According to r2SCAN+rVV10, cotunnite-type SnCl2 (space group Pnma, no. 62) has a maximum zone-center phonon frequency without the nonanalytic correction of 254 cm⁻¹, a position of the strongest Raman peak between 120 and 400 cm⁻¹ of 202 cm⁻¹, a scattering efficiency S of the strongest band at Raman shifts from 120 to 400 cm⁻¹ of 634.5 10⁻⁹ per cm and steradian, a combined scattering efficiency of all Raman peaks from 120 to 400 cm⁻¹ (longitudinal optical phonons omitted) of 1590.1 10⁻⁹ per cm and steradian and a Raman area ratio A_peak/A_total (strongest peak within 120–400 cm⁻¹ over full spectrum) of 27 %.

According to an independent-particle absorption spectrum (r2SCAN+rVV10, shifted to HSE06's gap), Ba2ZnAs2 (space group Ibam) has an ε∞ (IPA) of 9.16, a polarization anisotropy of the absorption onset of 0.13 eV and a calculated absorption onset relative to the band gap of 0.23 eV.

At the DFT-PBEsol level, Cs7AuC58 (space group P2/m) shows a magnetic moment per atom of 0.00 Bohr magnetons per atom.

At the Boltzmann equation in PET-MAD, on a structure that the potential relaxed and DFT didn't level, gamma-Sr2GeSe4 (temperature: 300) shows a direction-averaged lattice thermal conductivity at 300 K from the phonon BTE with a machine-learning interatomic potential of 0.39 W/mK, a largest eigenvalue of the κl tensor at 300 K (MLIP + BTE) of 0.41 W/mK, a κL along the lowest-κ direction at 300 K (MLIP, BTE) of 0.37 W/mK, a highest-to-lowest directional ratio of lattice thermal conductivity κl at 300 K obtained by solving the BTE with a machine learning potential (MLP) of 1.09, a Tr(κL)/3 of the isotope-pure crystal at 300 K from the phonon Boltzmann equation with an ML interatomic potential of 0.40 W/mK and an average phonon linewidth as a percentage of frequency at 300 K from a BTE calculation with a machine learning potential (MLP) of 6.4 %.

At the DFT-r2SCAN level, orthorhombic TlI (space group Cmcm, no. 63) shows an ion-clamped dielectric constant of 5.94, a minimum optical phonon frequency at q = 0 of 21 cm⁻¹, a highest phonon frequency at Γ with the non-analytical term correction of 90 cm⁻¹ and an average polar-mode frequency ⟨ω⟩ of 45 cm⁻¹. Experiment gives TlI (Cmcm) an electronic permittivity of 7.7 (square of refractive index, labelled sodium D line).

According to r2SCAN, for the best-conducting or the mean polarisation, tetragonal BaPdO2 (space group P4/mmm, no. 123) has a lowest plasmon energy ħω_p (highest-conductivity or averaged polarization) of 1.08 eV.

At the DFT-r2SCAN level, hexagonal ThSe (space group P-6m2, no. 187) shows a ρ_calc of 9.48 g/cm^3, a decomposition energy (negative if stable) of 75 meV per atom, a crystal binding energy relative to isolated atoms of 5.88 eV per atom and a density of states at the Fermi level of 0.57 per eV per atom. Experimentally, ThSe (NaCl type, Fm-3m) has a density of 10.16 g/cm³ (X-ray density, X-ray diffraction).

According to r2SCAN+rVV10, D019 La3Al has an E_f of -0.27 eV per atom.

According to DFT-PBEsol, rhombohedral Ca2ScTaO6 (space group R3, no. 146) has a V/N of 12.3 Å^3/atom.

According to r2SCAN+rVV10, rhombohedral ordered SnTe0.5Se0.5 (space group R3m, no. 160) has a calculated direct band gap of 0.20 eV.

At the r2SCAN+rVV10 level, orthorhombic LiBaLuSe3 (space group Cmcm, no. 63) shows a minimum over directions of the lattice thermal conductivity (LTC) at 300 K using r²SCAN with a dispersion correction of 1.70 W/mK, a mean phonon Γ/ω (r2SCAN+vdW, 300 K) of 1.2 %, a r2SCAN+rVV10 anisotropy ratio (max/min) of the lattice thermal conductivity at 300 K of 1.9, a phonon MFP at 50% of cumulative κL at 300 K from the Boltzmann transport equation with r2SCAN of 21.7 nm, an average lattice thermal conductivity κL at 300 K without isotope scattering (Boltzmann transport equation, r2SCAN) of 2.44 W/mK and a 4-phonon to total scattering rate ratio for heat-carrying modes (phonon BTE, r2SCAN, 300 K) of 8 %.

According to r2SCAN+rVV10, orthorhombic In2Te3 (space group Pmmn, no. 59) has a highest hole effective mass in any crystal direction of 13.84 m₀, a splitting between the top two valence bands at the VBM of 0.07 eV, a minimum interband spacing to the next-higher band over near-edge electron states of 0.20 eV, a smallest energy separation to the next band among states near the valence band maximum of 0.00 eV and an average in-plane mh* of 0.46 m₀. As measured, In2Te3 (α (ordered, low-temperature), F-43m) has a hole mass of 1.1 m_e (approximate, from transport in intrinsic region).